We ran DD-RSH-CAM on Pd on B's site in BN (F-43m) and found that its closest palladium–nitrogen distance, charge state -1 is 1.90 Å, its displacement of Pd from the lattice site in charge state -1 is 0.10 Å, its closest palladium–nitrogen distance, charge state -2 is 1.92 Å, its displacement of Pd from the lattice site in charge state -2 is 0.03 Å, its closest palladium–nitrogen distance, charge state -3 is 1.94 Å and its displacement of Pd from the lattice site in charge state -3 is 0.02 Å.
We ran r2SCAN-D4/SMD//B3LYP-D4 on the aqueous cleavage of the Si-O bond of Si(OH)2F-OSi(OH)3 (a cluster model of SiO2) by HF (2 further explicit waters, etchant at 1 mol/L, associative path) (remark: this method missed its lab check) and found that its Gibbs energy of activation at 25 °C taken as the largest increase from the reactants or any preceding minimum is 32.9 kJ mol⁻¹ and its common logarithm of the transition-state theory (TST) rate per bond per second in 1 molar etchant at 25 °C is 7.0.
When a vacant O site near the interface of orthorhombic-phase HfO₂(100) on amorphous SiO₂ (5.7 Å into the orthorhombic HfO2 from interface 2, at a site bonded to 3 Hf, Fermi level at the VBM of orthorhombic HfO2, against O2 molecules) is calculated with HSE06 (remark: one site in one model; a nearby site is lower; a lower state of another sort isn't counted; not checked against measurements), the formation energy of the +2 charge state is -1.14 eV.
When Si₂H₆* → 2 SiH₃* on O-precovered Ru(10-15) (8.9 O/nm²) (1.35 nm² surface supercell) is calculated with optB88-vdW//rev-vdW-DF2 (remark: not checked against measurements; it may split as it lands; the layer rearranges into a higher form than its reference, and a lower one may exist; the search may have missed a lower arrangement of the layer), the reaction energy relative to isolated adsorbed species, without coadsorbate interactions is -2.29 eV.
When Nb substitutional at the Zr site of freestanding single-layer 1T-ZrSe₂ is calculated with rev-vdW-DF2 (remark: depends on the cell's size; such values missed their lab check), the (0/-1) acceptor level above the valence band is 0.48 eV, the (0/-1) acceptor level below the conduction band is -0.03 eV and the absolute (0/-1) transition level (vacuum level = 0) is -5.28 eV.
We ran ωB97X-D3(BJ) on the product complex of the gas-phase ligand exchange Co(tmeda)Cl2 + AlI3 → Co(tmeda)ClI + AlClI2 (quartet; tmeda: tetramethylethylenediamine) and found that its r_Co–Cl (bond cleaved in the reaction) is 2.51 Å, its Co–Cl Mayer BO (bond cleaved in the reaction) is 0.36, its r_Al–I (bond cleaved in the reaction) is 5.07 Å, its Al–I Mayer BO (bond cleaved in the reaction) is 0.00, its r(Co–I) for the bond made in the reaction is 2.55 Å and its MBO(Co–I) for the bond formed during the reaction is 0.96.
When non-polar orthorhombic (Pbcn) HfO2 with N on 1.56% of the anion sites and F on 1.56% of the anion sites (no applied stress or strain, modeled with a Hf₃₂O₆₂NF cell) is calculated with PBEsol (remark: not checked against measurements), the E − E_Pca2_1 is 71.9 meV per formula unit.
We ran PW6B95-D3(BJ)//ωB97X-D3(BJ) on the gas-phase protolysis MoH2Cp2 + H2O2 → MoH(OOH)Cp2 + H2 (remark: the same calculation in ωB97M-V missed its lab check on transition metals' reaction enthalpies) and found that its enthalpy change of the reaction at 298 K is -9.7 kJ mol⁻¹.